{"compound": "PaFeCoH6", "space_group": "P-6m2, no. 187", "method": "r²SCAN", "site moments (Pa) [μB]": -0.59, "site moments (Fe) [μB]": 1.71, "site moments (Co) [μB]": 0.33}
{"compound": "In3Sn", "space_group": "Immm, no. 71", "system": "Mössbauer signal from 119Sn nuclei", "method": "r²SCAN", "isomer shift against CaSnO3 or SnO2 (Sn) [mm/s]": 2.78, "quadrupole splitting (Sn) [mm/s]": 0.29, "field gradient Vzz (Sn) [×10²¹ V/m²]": -3.38, "field gradient's asymmetry (Sn)": 0.34}
{"compound": "Ba2Pt4Sn3As", "space_group": "P-4m2, no. 115", "method": "r²SCAN", "unscreened plasma energy of free electrons [eV]": 3.95, "least unscreened plasma energy over polarisations [eV]": 1.98, "lowest plasmon [eV]": 11.80, "plasmonic quality −ε1/ε2 at 633 nm": 0.65, "sunlight absorbed by an opaque piece [%]": 40, "daylight through a 10 nm film [%]": 39}
{"compound": "KNiAsO4·H2O", "space_group": "Pmn2_1, no. 31", "method": "HSE", "theoretical band gap [eV]": 5.13}